Calculated properties

With DFT (r2SCAN), we obtain for Ga2Cu2ZrY in P-6m2, #187 an yttrium electric field gradient (Vzz) of -6.76 ×10²¹ V/m², an electric field gradient asymmetry η at the yttrium nucleus of 0.00, a zirconium electric field gradient (Vzz) of -1.86 ×10²¹ V/m², an electric field gradient asymmetry η at the zirconium nucleus of 0.00, a modulus of the zirconium nuclear quadrupole coupling e²Qq/h of 7.90 MHz and a maximum zirconium nuclear quadrupole resonance (NQR) frequency of 2.37 MHz.
With DFT (r2SCAN), we obtain for Al2Ni4TiHf in P4/mmm, #123 a N(EF) of 0.69 per eV per atom.
With r2SCAN+U, we obtain for Zn2VO4 in Imma an average Bader volume of Zn of 9.6 Å³, an average Bader volume of V of 6.8 Å³ and an average Bader volume of O of 12.0 Å³.
Calculations on Sn3Pt4PdCa2 in P-4m2, #115 with DFT (r2SCAN) yield an interband ε2 at 0.5 eV of 90, an interband ε2 at 0.75 eV of 50, an interband ε2 at 1 eV of 31, an interband ε2 at 1.25 eV of 24, an interband ε2 at 1.5 eV of 21 and an interband ε2 at 2 eV of 14.